DFT results

Q: What does RPBE give for Mn2Cd4Se3Te3 (space group Pm, #6) (remark: doubtful: the gap is so narrow that the bands may be inverted)?
A: The hole mass (harmonic mean over directions) is 0.141 m_e.

Task: estimate the r²SCAN result for a two-dimensional structure of GaInTe2 (remark: doubtful).
Answer: hole mass (harmonic mean over directions) 2.151 m_e

Q: What does revPBE give for AlSc2YN4 (space group I4/mmm, #139)?
A: The hole mass (harmonic mean over directions) is 0.374 m_e.

Q: What does PBE give for MnNa2Cl4 (space group Pbam, #55) (+3% uniaxial strain along [001])?
A: The hole mass (harmonic mean over directions) is 2.484 m_e, the largest spin moment on one atom is 4.468 μB, the energy relative to the unstrained cell is 2.056 meV/atom and the uniaxial stress, positive in tension is 0.985 GPa.

Q: What does PBE give for LaScAl2O6 (space group P4/mmm) (remark: doubtful)?
A: The hole mass (harmonic mean over directions) is 0.851 m_e.

Task: estimate the PBE result for ScGaBN3 (space group P3m1, #156) (on the lattice of GaAlBN3).
Answer: hole mass (harmonic mean over directions) 0.828 m_e

Q: What does LDA give for Al3GaCdZnO8 (space group R3m, #160) (-0.75% biaxial strain in the (0001) plane)?
A: The hole mass (harmonic mean over directions) is 0.961 m_e.

Task: estimate the PBE result for ScNa3F2Cl4 (space group I4/mmm, #139) (on the lattice of Na3ScF2Br4) (remark: doubtful).
Answer: hole mass (harmonic mean over directions) 4.665 m_e

Task: estimate the PBE result for FeLiF4 (space group I41/amd, #141) (at 2.5 GPa) (remark: not the ground state; doubtful).
Answer: hole mass (harmonic mean over directions) 2.571 m_e

Task: estimate the PBEsol result for Ba2YInSe5 (space group Cmc21) (-0.5% biaxial strain in the (001) plane).
Answer: hole mass (harmonic mean over directions) 0.432 m_e, energy relative to the unstrained cell 0.310 meV/atom and mean in-plane stress, positive in tension -0.315 GPa

Q: What does PBE give for Rb2PtI6 (space group Fm-3m) (remark: doubtful)?
A: The hole mass (harmonic mean over directions) is 0.915 m_e.

Q: What does PBEsol give for thallium calcium bromide (space group Pm-3m, #221) (on the lattice of CsCaBr3)?
A: The hole mass (harmonic mean over directions) is 1.429 m_e.

Task: estimate the optB88-vdW result for Al2InP2As (space group P3m1, #156).
Answer: hole mass (harmonic mean over directions) 0.246 m_e

Task: estimate the PBEsol result for Li3AgH8N4 (space group I-4, #82) (+1.5% biaxial strain in the (001) plane) (remark: doubtful).
Answer: hole mass (harmonic mean over directions) 2.507 m_e

Task: estimate the PBE result for rocksalt magnesium selenide (space group Fm-3m, #225).
Answer: hole mass (harmonic mean over directions) 0.349 m_e

Q: What does PBE give for Sn2GeSiO8 (space group P2/m, #10) (+2.25% biaxial strain in the (001) plane)?
A: The hole mass (harmonic mean over directions) is 2.027 m_e, the energy relative to the unstrained cell is 10.48 meV/atom and the mean in-plane stress, positive in tension is 6.947 GPa.

Q: What does r²SCAN give for NbZrSrKO6 (space group P4/nmm, #129) (remark: doubtful)?
A: The hole mass (harmonic mean over directions) is 1.607 m_e.

Q: What does PBEsol give for Ba2H3NO6 (space group P-62m, #189) (+2% uniaxial strain along [0001])?
A: The hole mass (harmonic mean over directions) is 1.329 m_e, the energy relative to the unstrained cell is 1.005 meV/atom and the uniaxial stress, positive in tension is 1.534 GPa.

Q: What does optB88-vdW give for Ta2LiNaO6 (space group R3, #146)?
A: The hole mass (harmonic mean over directions) is 2.634 m_e.

Q: What does PBE give for Sc3InN4 (space group P-6m2, #187) (+2.25% shear strain between [11-20] and [0001])?
A: The hole mass (harmonic mean over directions) is 0.286 m_e, the energy relative to the unstrained cell is 2.400 meV/atom and the shear stress is 2.442 GPa.

Q: What does PBEsol give for Ba3Ge2 (space group P43212, #96) (remark: doubtful)?
A: The hole mass (harmonic mean over directions) is 0.931 m_e.

Q: What does r²SCAN give for Mo2GaLiO8 (space group P-1, #2) (-3.6% biaxial strain in the (010) plane, other dimensions held) (remark: doubtful: two programs disagree under PBEsol)?
A: The hole mass (harmonic mean over directions) is 4.730 m_e.

Q: What does PBE+D4 give for Zn3HgCdTe5 (space group Cm, #8) (+3% uniaxial strain along [001], other dimensions held)?
A: The hole mass (harmonic mean over directions) is 0.096 m_e, the energy relative to the unstrained cell is 5.206 meV/atom and the uniaxial stress, positive in tension is 1.763 GPa.

Q: What does PBEsol give for Ge2ZrTiO6 (space group Pmm2, #25) (remark: doubtful)?
A: The hole mass (harmonic mean over directions) is 0.632 m_e.